Simulation summary

formula; space group; method; result
monoclinic B3 Eu1 Li1 S6; Cc, no. 9; r2SCAN shifted to the HSE06 gap; "calculated blueshift of the absorption onset from the bandgap 0.02 eV; energy at which direct absorption first reaches 10 per micrometre 2.61 eV; coefficient of direct absorption for 589 nm light 0.00 per μm; ideal solar conversion efficiency of a 0.5 micron thick PV cell without phonon-assisted absorption 10.3 %"
triclinic Cl2 I1 Ir1; P-1, no. 2; r2SCAN+rVV10; electron effective mass m* 2.00 m₀